Calculated properties

Compound & Symmetry & Method & Result \\
\hline
CsKSnSeS2 & C2/m & r2SCAN+rVV10 & principal component of the electric field gradient at the cesium site 4.83 ×10²¹ V/m²; electric field gradient asymmetry η at the cesium nucleus 0.25; Cs NQCC (absolute value) 0.400 MHz; max. NQR freq. (Cs) 0.085 MHz; principal component of the electric field gradient at the potassium site -0.59 ×10²¹ V/m²; electric field gradient asymmetry η at the potassium nucleus 0.43 \\
AuCa$_{2}$Si & P2$_{1}$/m & r²SCAN & principal component of the electric field gradient at the silicon site 1.56 ×10²¹ V/m²; electric field gradient asymmetry η at the silicon nucleus 0.60 \\
C$_{25}$H$_{20}$Cl$_{4}$O$_{8}$S$_{4}$Si & I$\bar{4}$ & r2SCAN+rVV10 & principal component of the electric field gradient at the silicon site -0.27 ×10²¹ V/m²; electric field gradient asymmetry η at the silicon nucleus 0.00; principal component of the electric field gradient at the sulfur site 17.0 ×10²¹ V/m²; electric field gradient asymmetry η at the sulfur nucleus 0.62; S NQCC (absolute value) 28.6 MHz; max. NQR freq. (S) 15.2 MHz \\
Cs2RbMnF6 & I4/m & r2SCAN+U & principal component of the electric field gradient at the cesium site 2.58 ×10²¹ V/m²; electric field gradient asymmetry η at the cesium nucleus 0.00; Cs NQCC (absolute value) 0.214 MHz; max. NQR freq. (Cs) 0.046 MHz; principal component of the electric field gradient at the rubidium site -2.38 ×10²¹ V/m²; electric field gradient asymmetry η at the rubidium nucleus 0.00 \\
Rh$_{2}$RuSc$_{3}$Si$_{3}$ & Amm2 & r²SCAN & principal component of the electric field gradient at the ruthenium site 8.19 ×10²¹ V/m²; electric field gradient asymmetry η at the ruthenium nucleus 0.14; Ru NQCC (absolute value) 91.1 MHz; max. NQR freq. (Ru) 27.2 MHz; principal component of the electric field gradient at the rhodium site 5.18 ×10²¹ V/m²; electric field gradient asymmetry η at the rhodium nucleus 0.64 \\
FeCoZnGe & I-4m2 & r²SCAN & principal component of the electric field gradient at the iron site -1.32 ×10²¹ V/m²; electric field gradient asymmetry η at the iron nucleus 0.00; principal component of the electric field gradient at the cobalt site 5.00 ×10²¹ V/m²; electric field gradient asymmetry η at the cobalt nucleus 0.00; Co NQCC (absolute value) 50.8 MHz; max. NQR freq. (Co) 10.9 MHz \\
MgLi$_{3}$K$_{3}$Br$_{8}$ & R$\bar{3}$m & r2SCAN+rVV10 & principal component of the electric field gradient at the potassium site -1.95 ×10²¹ V/m²; electric field gradient asymmetry η at the potassium nucleus 0.28; K NQCC (absolute value) 2.84 MHz; max. NQR freq. (K) 1.44 MHz; principal component of the electric field gradient at the lithium site 0.017 ×10²¹ V/m²; electric field gradient asymmetry η at the lithium nucleus 0.36 \\
C$_{9}$H$_{11}$FN$_{6}$O$_{2}$ & P$\bar{1}$ & r2SCAN+rVV10 & principal component of the electric field gradient at the fluorine site 28.4 ×10²¹ V/m²; electric field gradient asymmetry η at the fluorine nucleus 0.06 \\
MoNi6Cu & P4/mmm & r²SCAN & principal component of the electric field gradient at the molybdenum site 1.59 ×10²¹ V/m²; electric field gradient asymmetry η at the molybdenum nucleus 0.00; Mo NQCC (absolute value) 0.844 MHz; max. NQR freq. (Mo) 0.253 MHz; principal component of the electric field gradient at the copper site 1.02 ×10²¹ V/m²; electric field gradient asymmetry η at the copper nucleus 0.00 \\
GaZr$_{4}$Ge$_{3}$ & Pm & r²SCAN & principal component of the electric field gradient at the gallium site -4.37 ×10²¹ V/m²; electric field gradient asymmetry η at the gallium nucleus 0.29; Ga NQCC (absolute value) 18.1 MHz; max. NQR freq. (Ga) 9.15 MHz \\
SnPbSr$_{2}$O$_{6}$ & P2$_{1}$/c & r²SCAN & principal component of the electric field gradient at the strontium site -5.16 ×10²¹ V/m²; electric field gradient asymmetry η at the strontium nucleus 0.35; Sr NQCC (absolute value) 38.1 MHz; max. NQR freq. (Sr) 6.28 MHz; principal component of the electric field gradient at the lead site 2.85 ×10²¹ V/m²; electric field gradient asymmetry η at the lead nucleus 0.75 \\
AgTl$_{2}$CsBr$_{4}$ & Cmcm & r2SCAN+rVV10 & principal component of the electric field gradient at the cesium site -0.71 ×10²¹ V/m²; electric field gradient asymmetry η at the cesium nucleus 0.77; Cs NQCC (absolute value) 0.059 MHz; max. NQR freq. (Cs) 0.012 MHz; principal component of the electric field gradient at the thallium site 1.94 ×10²¹ V/m²; electric field gradient asymmetry η at the thallium nucleus 0.44 \\
RhCu$_{3}$K$_{2}$F$_{12}$ & P$\bar{1}$ & r2SCAN+U & principal component of the electric field gradient at the potassium site 1.98 ×10²¹ V/m²; electric field gradient asymmetry η at the potassium nucleus 0.85; K NQCC (absolute value) 2.88 MHz; max. NQR freq. (K) 1.60 MHz; principal component of the electric field gradient at the rhodium site -24.1 ×10²¹ V/m²; electric field gradient asymmetry η at the rhodium nucleus 0.40 \\
InMg$_{5}$Sc$_{2}$ & Amm2 & r²SCAN & principal component of the electric field gradient at the indium site 6.51 ×10²¹ V/m²; electric field gradient asymmetry η at the indium nucleus 0.45; In NQCC (absolute value) 122 MHz; max. NQR freq. (In) 19.9 MHz \\
KNaNbCl6 & P-31c & r2SCAN+rVV10 & principal component of the electric field gradient at the chlorine site 8.70 ×10²¹ V/m²; electric field gradient asymmetry η at the chlorine nucleus 0.47; Cl NQCC (absolute value) 17.2 MHz; max. NQR freq. (Cl) 8.90 MHz \\
In$_{2}$SiSeS$_{2}$ & C2/m & r2SCAN+rVV10 & principal component of the electric field gradient at the silicon site 1.85 ×10²¹ V/m²; electric field gradient asymmetry η at the silicon nucleus 0.96; principal component of the electric field gradient at the selenium site 19.1 ×10²¹ V/m²; electric field gradient asymmetry η at the selenium nucleus 0.39 \\
CaSr$_{2}$Te$_{3}$ & P$\bar{3}$m1 & r2SCAN+rVV10 & principal component of the electric field gradient at the strontium site -0.30 ×10²¹ V/m²; electric field gradient asymmetry η at the strontium nucleus 0.00; Sr NQCC (absolute value) 2.21 MHz; max. NQR freq. (Sr) 0.368 MHz; principal component of the electric field gradient at the calcium site 0.23 ×10²¹ V/m²; electric field gradient asymmetry η at the calcium nucleus 0.00 \\
BiAu$_{2}$P$_{2}$ & Cmcm & r²SCAN & principal component of the electric field gradient at the bismuth site 13.6 ×10²¹ V/m²; electric field gradient asymmetry η at the bismuth nucleus 0.85; Bi NQCC (absolute value) 139 MHz; max. NQR freq. (Bi) 21.7 MHz; principal component of the electric field gradient at the phosphorus site -5.78 ×10²¹ V/m²; electric field gradient asymmetry η at the phosphorus nucleus 0.53 \\
Ba2(C2HO4)2(C2O4)·2H2O & P21/c & r2SCAN+rVV10 & principal component of the electric field gradient at the barium site 9.62 ×10²¹ V/m²; electric field gradient asymmetry η at the barium nucleus 0.35; Ba NQCC (absolute value) 54.9 MHz; max. NQR freq. (Ba) 28.0 MHz \\
Au$_{2}$Ag$_{3}$Ge & Imma & r²SCAN & principal component of the electric field gradient at the germanium site -9.81 ×10²¹ V/m²; electric field gradient asymmetry η at the germanium nucleus 0.51; Ge NQCC (absolute value) 46.5 MHz; max. NQR freq. (Ge) 7.58 MHz \\
NbZrC$_{2}$ & P4/mmm & r²SCAN & principal component of the electric field gradient at the zirconium site 0.91 ×10²¹ V/m²; electric field gradient asymmetry η at the zirconium nucleus 0.00; Zr NQCC (absolute value) 3.88 MHz; max. NQR freq. (Zr) 1.16 MHz; principal component of the electric field gradient at the niobium site -3.39 ×10²¹ V/m²; electric field gradient asymmetry η at the niobium nucleus 0.00 \\
KCsGeSe$_{2}$S & C2/m & r2SCAN+rVV10 & principal component of the electric field gradient at the cesium site 4.28 ×10²¹ V/m²; electric field gradient asymmetry η at the cesium nucleus 0.47; Cs NQCC (absolute value) 0.355 MHz; max. NQR freq. (Cs) 0.074 MHz; principal component of the electric field gradient at the potassium site -0.85 ×10²¹ V/m²; electric field gradient asymmetry η at the potassium nucleus 0.58 \\
Sc2RhSi2 & C2/m & r²SCAN & principal component of the electric field gradient at the rhodium site 4.44 ×10²¹ V/m²; electric field gradient asymmetry η at the rhodium nucleus 0.55 \\
Cd$_{2}$KSbBr$_{8}$ & P2/m & r2SCAN+rVV10 & principal component of the electric field gradient at the potassium site -0.33 ×10²¹ V/m²; electric field gradient asymmetry η at the potassium nucleus 0.90; K NQCC (absolute value) 0.487 MHz; max. NQR freq. (K) 0.274 MHz; principal component of the electric field gradient at the cadmium site -1.93 ×10²¹ V/m²; electric field gradient asymmetry η at the cadmium nucleus 0.65 \\